According to mBEEF, the (001) surface of Pd5Se2 (C2/c) (13.6 Å film) has a calculated bandgap energy of 0.00 eV.